Within HSE06, C substituting for O neighboring Zn substituting for Ga (CO–ZnGa) in monoclinic gallium sesquioxide (lowest-energy configuration for each charge state) (remark: the supercell may bias an open shell's anisotropy; not checked against measurements) is found to have a CTL (+3/0) referenced to the valence band edge, cell volume changed hydrostatically by -1.5% of 2.928 eV, a CTL (+3/0) referenced to the valence band edge, cell volume changed hydrostatically by +1.5% of 2.938 eV, a thermodynamic transition level ε(+3/0) relative to the valence band maximum under -2% biaxial strain in the (001) plane of 2.987 eV, a thermodynamic transition level ε(+3/0) relative to the valence band maximum under +2% biaxial strain in the (001) plane of 2.784 eV, an ε(+3/0) − E_VBM under [100] uniaxial stress at -1% strain of 2.957 eV and an ε(+3/0) − E_VBM under [100] uniaxial stress at +1% strain of 2.906 eV. A C atom (bonded to O and 2 C, and to O of the surface) of intact adsorbed hexafluoroacetylacetone (enol) on bare, unpassivated (100) MgO (coverage 0.71 × 10¹⁴ cm⁻²) was studied in HSE06 ΔSCF on r2SCAN+rVV10 geometries (remark: not checked against measurements; at best metastable, as a reacted form is lower; a bond of the surface opens), where its C 1s core-level shift (CLS) with respect to the C atom of the free Hhfac molecule that is bonded to O and 2 C and lies 1.23, 1.43 and 1.54 Å from its heavy neighbours equals -1.53 eV. Er substituting for Si (ErSi) in 3C-carborundum in F-43m, cubic (uncharged, spin moment 1 μB per defect, 1e20 defects per cm³) was studied in r2SCAN + T-matrix and Boltzmann transport (remark: this method missed its lab check; leaves out scattering by the defect's spin or reorientation; may not be converged in the phonon mesh), where its suppression of the phonon thermal conductivity at 300 K equals 69 % and its additional thermal resistivity at 300 K equals 4.4 m K/kW. the step Si3H8* + Br* -> SiH3SiH2SiH2* + HBr* on Si-terminated tetragonal MoSi2(112) at 6.5 Br per nm² precoverage (1.24 nm² surface supercell) was studied in RPBE//rev-vdW-DF2 (remark: not checked against measurements; the surface itself rearranges; the layer rearranges into a higher form than its reference, and a lower one may exist; the layer has a lower arrangement that the search missed), where its ΔE_rxn (species adsorbed separately) equals 1.06 eV. Within rev-vdW-DF2, F(ads) on the Ir (100) facet (1.7 × 10¹⁴ F atoms/cm², lowest-energy position) (remark: the real surface reconstructs, unlike this one) is found to have a F z-coordinate relative to the top atoms of the clean slab (positive towards vacuum) of 1.63 Å, a d_min(F–Ir) of 2.14 Å and an atoms-in-molecules (AIM) charge of fluorine of -0.57 e. Within rev-vdW-DF2, a 6-layer stack of H-MoTe2 in AbA BcB CaC AbA BcB CaC stacking (atomic planes listed from the bottom, A/B/C for anions and a/b/c for cations) (remark: not checked against measurements; sensitive to the choice of valence shells) is found to have an interlayer binding energy per van der Waals gap of 22.86 meV Å⁻². N_Si in the vicinity of the HfO2/Si(001) interface (8.2 Å from the bottom HfO2/Si(001) interface (interface 2), on the Si side) was studied in TASK (remark: one site in one model; shallow levels aren't counted), where its stable charge state at the Si VBM equals 1 e and its q(EF = EC), Si equals -1 e. Within B3LYP-D4/C-PCM, the first intermediate in the cleavage of the In–N bond of the InN cluster model In(OH)2(H2O)-NH2 by H3PO4 in aqueous solution (3 further explicit waters, etchant at 1 mol/L, a path on which the metal first binds the new group; at this point: with the bond whole and a new group other than water on the metal) is found to have an In–N distance to the leaving group of 2.259 Å. ZrF4 adsorbed on Al-terminated D023-ZrAl3(110) was studied in rev-vdW-DF2, where its minimum Zr(ads)-Zr(surf) bond distance equals 2.92 Å, its minimum adsorbate–surface Zr–Al distance equals 3.02 Å, its minimum adsorbate–surface F–Al distance equals 1.91 Å and its d_max(Zr-F) within the adsorbate equals 2.11 Å. Within r2SCAN on r2SCAN+rVV10 geometries, the reaction In-O + H2 → In-H + H-O of one molecule with one In-O bond in a-In2O3 (one representative bond of length 2.11 Å between the attacked In (bound to 5 O) and the departing O (bound to 4 In, at 99°, 117° and 126° to the bond)) (remark: the same calculation in r2SCAN+rVV10 missed its lab check on reaction energies; a learned potential made the glass; other bonds change too; the search is unsure in glasses with a metal; reducing the cations instead may be far more favourable) is found to have a ΔE_rxn (vs. free molecule + empty glass, negative = favourable) of 1.56 eV. gaseous GeCl3(NHtBu) (name: (tert-butylamino)trichlorogermane) was studied in G0W0@ωB97X-D3(BJ)//ωB97X-D3(BJ), where its ionisation energy of occupied level 13, counted from the highest, degenerate levels grouped equals 16.6 eV, its ionisation energy of occupied level 14, counted from the highest, degenerate levels grouped equals 18.1 eV and its ionisation energy of occupied level 15, counted from the highest, degenerate levels grouped equals 19.2 eV. Within r2SCAN ΔSCF, a substitutional Pt impurity neighboring interstitial Na (Pt_Si–Na_i) in diamond cubic elemental silicon in Fd-3m, cubic (charge +1, atom: Na with 9 Si at 2.50 to 2.79 Å and 1 Pt at 2.68 Å, part of the defect) (remark: such values missed their lab check, which had only other elements; the ground state's spin is unsure; one k-point can split like atoms by about 0.3 eV) is found to have a Na 1s binding energy minus that of interstitial sodium in charge state +1 of -0.36 eV, an initial-state contribution to the Na 1s core-level shift relative to interstitial Na in charge state +1 of -0.30 eV and a final-state contribution to the Na 1s core-level shift relative to interstitial Na in charge state +1 of -0.06 eV. diffusion of the Si self-interstitial along the coincidence interface of B20 CoSi(001) with N-terminated TiN(111) (matched at 6:15 surface cells, rotated by 0°, TiN strained by 1.5% and -2.4%) was studied in RPBE (remark: the same calculation in r2SCAN missed its lab check; an idealized interface; the defect's lowest form includes an antisite, and might come apart; not relaxed in its magnetic state; the interface was relaxed in a higher electronic state), where its energy of the defect at the boundary minus that of the same defect in bulk CoSi equals -5.38 eV. the reactant complex of the gas-phase ligand exchange Ti(N(CH3)2)4 + SiH2Cl2 → TiH(N(CH3)2)3 + SiHCl2N(CH3)2 (spin-zero state) was studied in r2SCAN-D4//ωB97X-D3(BJ) (remark: not checked against measurements), where its H(298 K) − ΣH(free reactants, 298 K) equals -57.1 kJ/mol. Within binary-encounter-Bethe (BEB) theory on G0W0 levels//ωB97X-D3(BJ), gaseous AlCl3(PMe3) (name: trichloro(trimethylphosphine)aluminium) (remark: not checked against measurements) is found to have an electron-impact total ionization cross section (TICS) at 12 eV of 0.634 Å², an electron-impact total ionization cross section (TICS) at 15 eV of 3.74 Å², an electron-impact total ionization cross section (TICS) at 20 eV of 10.0 Å², an electron-impact total ionization cross section (TICS) at 30 eV of 18.6 Å², an electron-impact total ionization cross section (TICS) at 50 eV of 25.1 Å² and an electron-impact total ionization cross section (TICS) at 70 eV of 25.9 Å². the reaction Rh(EtCp)(cod)* → Rh(EtCp)* + cod* on Rh(111) precovered with 10.2 H per nm² (1.57 nm² cell, cod: 1,5-cyclooctadiene) was studied in rev-vdW-DF2 (remark: DFT didn't follow the whole path), where its length of the breaking Rh-C bond in the transition state equals 2.23 Å, its magnitude of the imaginary vibrational wavenumber at the saddle point, slab kept rigid equals 179 cm⁻¹, its total net Bader charge of the adsorbed species in the TS geometry equals 0.35 e and its zero-point energy contribution to the forward activation barrier equals -0.16 eV. Within r²SCAN, B on Si's site next to S on O's site in alpha-quartz SiO2 in P3221 (in its lowest form at each charge) (remark: not checked against measurements) is found to have a relaxation volume ΔV_rel of the 0 charge state of 11.6 Å3. the reaction 1/2 [NiCl2]2(g) + 1/3 B2H6(g) → Ni(s) + 2/3 BCl3(g) + H2(g) was studied in rev-vdW-DF2 (remark: this method missed its lab check, putting depositions too far uphill), where its electronic contribution to the reaction energy equals -1.82 eV, its reaction free energy at 200 °C with each gas at 1 bar equals -2.20 eV, its reaction free energy at 300 °C with each gas at 1 bar equals -2.26 eV and its reaction free energy at 400 °C with each gas at 1 bar equals -2.32 eV. gaseous Pd(NH2)(hfac) (name: amido(hexafluoroacetylacetonato)palladium) was studied in binary-encounter-Bethe (BEB) theory on Hartree-Fock orbitals with an ωB97M-V threshold (remark: not checked against measurements), where its electron-impact total ionization cross section (TICS) at 70 eV equals 20.6 Å², its electron-impact total ionization cross section (TICS) at 100 eV equals 21.8 Å², its electron-impact total ionization cross section (TICS) at 200 eV equals 19.6 Å², its electron-impact total ionization cross section (TICS) at 500 eV equals 12.8 Å² and its electron-impact total ionization cross section (TICS) at 1000 eV equals 8.08 Å². Within HSE06, hexagonal Laves phase Os2Y (remark: not checked against measurements; the lattice has imaginary phonons at 295 K in one or more functionals; this method has a lower state, which isn't used) is found to have a ρλ along the a axis at constant λ of 14.1 ×10⁻¹⁶ Ω m², a ρλ along the c axis at constant λ of 9.50 ×10⁻¹⁶ Ω m² and a directionally averaged resistivity–mean free path product, constant-λ approximation of 12.2 ×10⁻¹⁶ Ω m². TS-1 of Si-Si bond breaking by HF in the silicon model cluster SiF3-SiH2F in aqueous solution (3 further explicit waters, etchant at 1 mol/L, associative path; at this point: Si-F forms, Si-O forms and H transfer) was studied in ωB97M-V/SMD//B3LYP-D4, where its Wiberg bond index of the Si–Si bond to the leaving group equals 0.87, its IAO partial charge of the central Si equals 1.61 e and its IAO partial charge of the leaving silicon atom equals 0.82 e. A surface As atom (bonded to 3 Ga, and to Si of the adsorbate; 0.3 Å below the adsorbate-free surface's top heavy atom) beside the adsorbed product of the step SiH3(NiPr2) → SiH3* + NiPr2* on bare GaAs(110) (coverage 0.74 per nm²) was studied in r2SCAN+rVV10 (remark: the product may have lower forms), where its shortest As–Ga bond equals 2.43 Å, its length of the longest arsenic–gallium bond equals 2.62 Å and its distance from surface As to the bonded Si atom of the adsorbate equals 2.35 Å. Within RPBE on r2SCAN+rVV10 geometries, a short-circuited Mo(110)/Hf0.5Zr0.5O2(001)/Mo(110) capacitor with a polar Pca2_1 film (8 cation planes thick, ordered alloy, bcc Mo strained to fit the film, abrupt single-domain model, polarization counted from cubic fluorite, with V in place of all the outermost cations and 1/2 O added for each outermost cation at its top interface, polarized toward the top interface) (remark: not checked against measurements; sensitive to spin) is found to have an internal electric field along the film normal (positive along the polarization) of 3.4 MV/cm. Within r2SCAN+rVV10 with HSE06 band edges, Fe substituting for Ga (FeGa) in tetragonal ordered Ga0.5Al0.5Sb in P-4m2, tetragonal (atomically ordered alloy, growth limit most favourable to defect formation, iron and gallium chemical potentials of -0.1 and -0.41 eV, respectively, measured from the elements) (remark: not checked against measurements) is found to have a formation energy (charge 0, Fermi level at VBM) of 1.43 eV, a formation energy (charge -1, Fermi level at VBM) of 1.95 eV, a formation energy (charge -2, Fermi level at VBM) of 3.25 eV and a defect formation energy at mid-gap of 1.40 eV.